| compound | space group | case | theory | remark | defect formation energy [eV] |
|---|---|---|---|---|---|
| Zr3Pd4Sb4 | I-42m | neutral Sb interstitial, 33-atom cell, from the pure elements | DFT-LDA | doubtful: it includes the strain energy of another functional's geometry | 1.4 |
| Ni2InBi | P-6m2 | neutral Bi vacancy (site 1 of 2), 36-atom cell, from the pure elements | DFT (PBEsol) | - | 2.1 |
| VCuZn6 intermetallic | P4/mmm | neutral Zn-on-vanadium antisite (Zn_V), 32 atoms per supercell, pure elements as reference | HSE06 hybrid DFT | doubtful: it includes the strain energy of another functional's geometry | -0.5 |
| BaCa2Ti2H14 | I4/mmm | neutral H vacancy (4-fold site), 38-atom cell, from the pure elements | HSE06 hybrid DFT | - | 0.6 |
| Hg5Zn3Te8 (mercury zinc telluride) | P1 | neutral vacant Te site (Va_Te) (site 4 of 8), 32 atoms per supercell, pure elements as reference | DFT (PBEsol) | - | 1.5 |
| TaSn2Pt2Se10 (tantalum tin platinum selenide) | P-3m1 | neutral F interstitial (F_i), 45 atoms per supercell, pure elements as reference | rev-vdW-DF2 | doubtful: it includes the strain energy of another functional's geometry | -2.4 |
| CaAgCu4 intermetallic | F-43m | neutral Ag-on-Ca antisite (Ag_Ca), 24 atoms per supercell, pure elements as reference | r2SCAN meta-GGA | - | 1.1 |
| Ga6N2P3As | P3m1 | neutral vacant P site (Va_P) (site 1 of 3), 36 atoms per supercell, pure elements as reference | TM | doubtful: it includes the strain energy of another functional's geometry | 2.8 |
| InGa6P3Sb4 | Cm | neutral Ga-on-P antisite (site 1 of 3), 42-atom cell, from the pure elements | OFR2 | doubtful: it includes the strain energy of another functional's geometry | 1.2 |
| Ba2YHfO6 (barium yttrium hafnium oxide) | Fm-3m | neutral vacant Ba site (Va_Ba), 40 atoms per supercell, pure elements as reference | HSE06 hybrid DFT | doubtful: it includes the strain energy of another functional's geometry | 10.2 |
| Cd4ZnS4Te | Imm2 | neutral vacant S site (Va_S) (site 3 of 4), 30 atoms per supercell, pure elements as reference | r2SCAN meta-GGA | - | 3.2 |
| NbWMo2Si8 | P4/mmm | neutral Nb vacancy, 48-atom cell, from the pure elements | r2SCAN-L | doubtful: it includes the strain energy of another functional's geometry | 4.3 |
| Ta3IrRh2 | P4/mmm | neutral Rh-on-Ta antisite (next to 8 Rh and 4 Ta), 24-atom cell, from the pure elements | SevenNet-l3i5 (machine-learned potential) | - | -0.4 |
| ScMoB2 (scandium molybdenum boride) | Amm2 | neutral Sc-on-Mo antisite (Sc_Mo), 28 atoms per supercell, pure elements as reference | HSE06 hybrid DFT | doubtful: it includes the strain energy of another functional's geometry | 0.5 |
| SrInBi2 intermetallic | P4/mmm | neutral vacant In site (Va_In), 32 atoms per supercell, pure elements as reference | r2SCAN meta-GGA | doubtful | 0.1 |
| Ba2CuGa3Ge4 (barium copper gallium germanide) | P-4m2 | neutral H interstitial (H_i), 30 atoms per supercell, pure elements as reference | r2SCAN meta-GGA | - | 0.2 |
| La4Pt intermetallic | I4/m | neutral vacant La site (Va_La), 25-atom supercell, Pt-rich conditions | MACE-MPA-0 (machine-learned potential) | - | 0.2 |
| Ta2Sn3Se10 | P-1 | neutral Ta vacancy, 30-atom cell, from the pure elements | PET-MAD-S 1.6 (machine-learned potential) | doubtful: it includes the strain energy of another functional's geometry | 3.5 |
| Bi2AsSe | R-3m | neutral vacant Bi site (Va_Bi), 28 atoms per supercell, pure elements as reference | DFT-LDA | - | 0.0 |
| SrRh2SiAs | I4mm | neutral vacant Si site (Va_Si), 25 atoms per supercell, pure elements as reference | SevenNet-0 (machine-learned potential) | - | 2.4 |
| TiNb2Ru4Al intermetallic | R-3m | neutral C interstitial (C_i), 32 atoms per supercell, pure elements as reference | MS0 | doubtful: it includes the strain energy of another functional's geometry | 0.9 |
| SnGe3 (tin germanide) | I-42d | neutral vacant Sn site (Va_Sn), 32-atom supercell, Ge-rich conditions | DFT-LDA | doubtful: it includes the strain energy of another functional's geometry | 3.2 |
| YCu4Zn2 | I4/mmm | neutral Y-on-Cu antisite, 28-atom cell, from the pure elements | r2SCAN+rVV10 | - | 1.6 |
| HfNi2As2 (hafnium nickel arsenide) | P-3m1 | neutral vacant Hf site (Va_Hf), 30 atoms per supercell, pure elements as reference | AM05 | doubtful: it includes the strain energy of another functional's geometry | 3.2 |
| Ga2AlSb3 (gallium aluminum antimonide) | Pmm2 | neutral vacant Sb site (Va_Sb) (site 1 of 4), 24 atoms per supercell, pure elements as reference | SOGGA11 | doubtful: it includes the strain energy of another functional's geometry | 2.6 |
| La5Sb3Br | P63/mcm | neutral vacant Sb site (Va_Sb), 36 atoms per supercell, pure elements as reference | PET-OMat-S (machine-learned potential) | - | 3.7 |
| Hf2TaSe3Te3 | P3m1 | neutral Hf vacancy (next to 6 Te), 36-atom cell, from the pure elements | r2SCAN+D3(BJ)-ATM | doubtful: it includes the strain energy of another functional's geometry | 4.5 |
| CuInCl4 (copper indium chloride) | I-4 | neutral In-on-Cu antisite (In_Cu), 30 atoms per supercell, pure elements as reference | WC | - | -0.2 |
| ZrPd6Zn intermetallic | P4/mmm | neutral vacant Zn site (Va_Zn), 32 atoms per supercell, pure elements as reference | optB88-vdW | doubtful: it includes the strain energy of another functional's geometry | 2.4 |
| Zn2GeSiN4 | I-42m | neutral Si vacancy, 40-atom cell, from the pure elements | HSE06 hybrid DFT | - | 10.9 |
| Ca2Cu4ZnSi3 (calcium copper zinc silicide) | P-4m2 | neutral vacant Si site (Va_Si) (4-fold site), 30 atoms per supercell, pure elements as reference | PET-OMAD-S (machine-learned potential) | - | 2.1 |
| Ba2Pd6GeAs | R-3m | neutral vacant Ba site (Va_Ba), 30 atoms per supercell, pure elements as reference | PET-OMAD-S (machine-learned potential) | - | 3.6 |